Calculated properties

With CCSD(T)//ωB97X-D3(BJ), we obtain for the gas-phase dissociative ionization e⁻ + LaCl2Br → LaClBr⁺ + Cl + 2 e⁻ (remark: not checked against measurements) a thermochemical onset at 0 K of 11.24 eV.
Calculations on the gas-phase dissociative ionization e⁻ + TaCl5(CO) → TaCl5 + CO⁺ + 2 e⁻ with r²SCAN-D4//ωB97X-D3(BJ) (remark: not checked against measurements) yield a thermochemical onset at 0 K of 14.29 eV.
With PBE0-D3(BJ)//ωB97X-D3(BJ), we obtain for the gas-phase dissociative ionization e⁻ + InCl2(OSiMe3) → InCl2⁺ + OSiMe3 + 2 e⁻ (remark: not checked against measurements) a thermochemical onset at 0 K of 11.65 eV.
With ωB97M-V//ωB97X-D3(BJ), we obtain for the gas-phase ion-pair formation e⁻ + HfCl2(OMe)2 → HfCl2(OMe)⁺ + OCH3⁻ + e⁻ (remark: not checked against measurements) a thermochemical onset at 0 K of 10.88 eV.